[ωB97M-V without VV10//ωB97X-D3(BJ)] gaseous InMe2(iPr-amd), name: (N,N'-diisopropylacetamidinato)dimethylindium: permanent electric dipole moment = 2.42 D
[ωB97X-D3(BJ)] gaseous Sc(SiH2Cl)Cp2: magnitude of the dipole moment = 2.18 D
[ωB97X-D3(BJ)] gaseous Rh(N(CH3)2)Cl2 (remark: a ground state's spin is unsure): magnitude of the dipole moment = 4.47 D
[ωB97X-D3(BJ)] gaseous Nb(CH3CH2O)Cl4: magnitude of the dipole moment = 4.66 D
[ωB97X-D3(BJ)] gaseous Sn(NH2)Cl3: magnitude of the dipole moment = 2.57 D
[rev-vdW-DF2] gaseous Pb(C12H20P)2 (C12H20P has SMILES CC(C)(C)c1ccc(C(C)(C)C)[p-]1), corresponding to the crystal of space group P21/c with a primitive cell of 8 formula units, using an ordered model of the disorder: dipole moment magnitude = 2.13 D, average Pb-P bond distance = 2.890 Å
[ωB97X-D3(BJ)] gaseous Mo((CH3)3CN)2(NH2NH)Cl: magnitude of the dipole moment = 4.12 D
[rev-vdW-DF2] gaseous C8H18Cl2N2Sb2 (SMILES CC(C)(C)[N]1[Sb]2([Cl])=[Sb]1([Cl])[N]2C(C)(C)C), from the crystal with space group P21/c, 12 formula units per primitive cell (remark: the crystal's bond lengths may be wrong, to judge by measurements): dipole moment magnitude = 4.88 D, average Sb-Cl bond distance = 2.441 Å, average Sb-N bond distance = 2.048 Å, mean Sb-Sb bond length = 3.184 Å